At the HSE level, C on N's site next to a vacancy of N in β-Si3N4 [P63/m] (charge -1, spin 1/2, on the N site with 3 Si at a mean 1.73 Å and the N site with 3 Si at a mean 1.74 Å, about Cs symmetry, nucleus: N with 3 Si at 1.72 to 1.77 Å, 1.77 Å from the atom with the most spin) shows a ¹⁴N isotropic hyperfine coupling constant of 32.8 MHz, a dipolar hyperfine coupling T of ¹⁴N (A∥ = A$_{iso}$ + 2T) of 3.81 MHz, an e²Qq/h (¹⁴N) of -2.28 MHz, a η of 0.08, a net unpaired spin inside the atomic Voronoi polyhedron of 0.081 electrons and a s-orbital spin population in the atom's PAW sphere of 0.011 electrons.